{"compound": "BaRuIn3", "space_group": "No. 221", "method": "SOGGA", "remark": "without LO-TO splitting", "highest optical phonon frequency at Γ [cm⁻¹]": 268}
{"compound": "La4IrIn3", "space_group": "No. 25", "method": "PBEsol", "remark": "without LO-TO splitting", "highest optical phonon frequency at Γ [cm⁻¹]": 161}
{"compound": "Na2CuAsSe4", "space_group": "I-42m", "system": "on the lattice of Na2CuAsS4", "method": "r2SCAN", "remark": "without LO-TO splitting", "highest optical phonon frequency at Γ [cm⁻¹]": 313}
{"compound": "Ga3Al2N3P2", "space_group": "No. 160", "method": "r2SCAN", "remark": "without LO-TO splitting", "highest optical phonon frequency at Γ [cm⁻¹]": 730}
{"compound": "Hf2Ta3Pt", "space_group": "No. 166", "method": "rev-vdW-DF2", "remark": "without LO-TO splitting", "highest optical phonon frequency at Γ [cm⁻¹]": 244}
{"compound": "NaRa2O6Br", "space_group": "Fm-3m", "system": "-0.5% biaxial strain in the (001) plane", "method": "PBEsol", "remark": "without LO-TO splitting", "highest optical phonon frequency at Γ [cm⁻¹]": 629}
{"compound": "Y2IrSi", "space_group": "No. 38", "method": "PBEsol", "remark": "without LO-TO splitting", "highest optical phonon frequency at Γ [cm⁻¹]": 331}
{"compound": "thortveitite-type Sc2Ge2O7", "space_group": "C2/m", "method": "PBEsol", "remark": "without LO-TO splitting", "highest optical phonon frequency at Γ [cm⁻¹]": 993}
{"compound": "MoNiAl2", "space_group": "No. 225", "system": "+3% biaxial strain in the (001) plane, other dimensions held", "method": "HSE06", "remark": "without LO-TO splitting", "highest optical phonon frequency at Γ [cm⁻¹]": 301}
{"compound": "Ag2GeSeTe2", "space_group": "No. 36", "method": "r2SCAN", "remark": "without LO-TO splitting", "highest optical phonon frequency at Γ [cm⁻¹]": 239}
{"compound": "ScInC", "space_group": "No. 166", "method": "SevenNet-0 (machine-learned potential)", "remark": "doubtful: it relaxed to a cell whose proportions differ from the given one's by over 8%; without LO-TO splitting", "highest optical phonon frequency at Γ [cm⁻¹]": 508}
{"compound": "Hf3SSe2Te3", "space_group": "No. 156", "system": "-1.5% biaxial strain in the (0001) plane", "method": "r2SCAN+D3(BJ)", "remark": "without LO-TO splitting", "highest optical phonon frequency at Γ [cm⁻¹]": 291}